Computed values

Within r2SCAN meta-GGA, CdPbSTe (P3m1) is found to have an electron effective mass of 0.39 m_0.
Within DFT (PBEsol), ordered Ge$_{2.5}$Si$_{0.5}$N$_4$ (No. 166) ([1$\bar{1}$00] axis strained uniaxially by -1.2%) is found to have an electron effective mass of 0.38 m_0.
alpha-disodium disulfide ([1$\bar{1}$00] axis strained uniaxially by -1%) was studied in DFT (PBE), where its electron effective mass equals 0.38 m_0.
In experiments on unstrained WO3 (P21/c), the electron mass is 0.9 m_e (298 K, approximate value). Within revTPSS, gamma-tungstia (uniaxial strain ∥ [001]: +1.6%, transverse dimensions constant) (remark: doubtful: a control may not isolate what it is meant to, or may not be quite as described) is found to have an electron effective mass of 0.33 m_0.
Within vdW-DF2, YGaN$_2$ (No. 156) is found to have an electron effective mass of 0.10 m_0.
Within r2SCAN meta-GGA, Cd3SSeTe (No. 44) is found to have an electron effective mass of 0.10 m_0.
Within r2SCAN meta-GGA, lithium niobite (No. 194) is found to have an electron effective mass of 1.67 m_0.
Within PBE+D3, ordered AlTe$_{0.25}$Se$_{0.5}$S$_{0.25}$ (No. 156) is found to have an electron effective mass of 0.65 m_0.
Within r2SCAN meta-GGA, BaFe$_2$TiO$_6$ (No. 146) ([0001] axis strained uniaxially by +1%) (remark: doubtful) is found to have an electron effective mass of 4.67 m_0.
CaMgFeH$_6$ (No. 216) was studied in r2SCAN meta-GGA, where its electron effective mass equals 0.98 m_0.
In experiments on Si3N4 (amorphous), the electron mass is 0.5 m_e (film, approximate value). Within DFT (PBEsol), beta-trisilicon tetranitride (No. 176) ([0001] axis strained uniaxially by +1.5%) is found to have an electron effective mass of 0.49 m_0.
Within r2SCAN meta-GGA, CdMnSSe (No. 8) is found to have an electron effective mass of 0.24 m_0.
lithium bismuthate (No. 167) was studied in DFT (PBEsol), where its electron effective mass equals 0.54 m_0.
Li$_8$GeO$_6$ (No. 148) (ε$_{biax}$ = +0.8% in the (0001) plane) was studied in DFT (PBEsol), where its electron effective mass equals 0.64 m_0.
Within DFT (PBE), Mg$_4$Ga$_2$O$_7$ (No. 194) is found to have an electron effective mass of 0.29 m_0.
Within DFT (PBE), ordered SrHf$_{0.5}$Ti$_{0.5}$O$_3$ (No. 124) (remark: doubtful) is found to have an electron effective mass of 0.88 m_0.
Within DFT (PBE), ordered KO$_3$Br$_{0.5}$Cl$_{0.5}$ (No. 8) is found to have an electron effective mass of 0.98 m_0.
An isolated sheet of ordered Hf$_{0.5}$Ti$_{0.5}$S$_3$ (biaxially strained in plane by +2%) was studied in DFT-LDA, where its electron effective mass equals 0.57 m_0.
ordered Rb$_{0.5}$Li$_{0.5}$TaO$_3$ (No. 225) was studied in AM05, where its electron effective mass equals 0.38 m_0.
CrO3 (Ama2) was studied in r2SCAN+D3(BJ) (remark: doubtful), where its electron effective mass equals 6.61 m_0.
Within DFT (PBEsol), monoclinic caustic soda (under biaxial strain of +2.25% in the (010) plane, other dimensions fixed) is found to have an electron effective mass of 0.47 m_0.
thortveitite-type indium pyrosilicate was studied in DFT (PBEsol), where its electron effective mass equals 0.35 m_0.
A sheet of Mo2SeS3 (+0.8% uniaxial strain along a shortest lattice vector) was studied in PW91, where its electron effective mass equals 0.50 m_0.
Within DFT-LDA, Sn3S4Se2 (P-3m1) (+1.5% biaxial strain in the (0001) plane, other dimensions held) is found to have an electron effective mass of 0.34 m_0.
Ba3ZrTi2O9 (Cmm2) (+1.6% biaxial strain in the (100) plane, other dimensions held) was studied in DFT (PBEsol), where its electron effective mass equals 0.64 m_0.
ordered Sn$_{0.2}$Si$_{0.8}$C (No. 8) ([010] axis strained uniaxially by -1%) was studied in GFN1-xTB (tight binding), where its electron effective mass equals 0.42 m_0.
Within PBEsol+D3(BJ), an isolated sheet of aluminium monoselenide (uniaxially strained by +1.5% along a shortest lattice vector) is found to have an electron effective mass of 0.32 m_0.
PbGeO2 (Cm) was studied in rev-vdW-DF2, where its electron effective mass equals 0.48 m_0.
ordered GaTe$_{0.5}$Se$_{0.5}$ (No. 187) (uniaxial strain ∥ [1$\bar{1}$00]: -3%, transverse dimensions constant) was studied in PBE+D3(BJ), where its electron effective mass equals 0.08 m_0.
RbCd$_2$AsS (No. 119) was studied in mBJ, where its electron effective mass equals 0.14 m_0.
ordered LiTa$_{0.5}$Nb$_{0.5}$O$_3$ (No. 225) (P = 10 GPa) was studied in DFT (PBEsol) (remark: doubtful), where its electron effective mass equals 0.38 m_0.
Within DFT (PBEsol), gamma-Zn$_3$P$_2$O$_8$ (No. 14) ([010] axis strained uniaxially by +1%) is found to have an electron effective mass of 0.43 m_0.